DFT (PBE) gives Ni₂IrPtSi₄ (#6) (remark: doubtful: it includes the strain energy of another functional's geometry) a formation enthalpy of -0.6 eV per atom.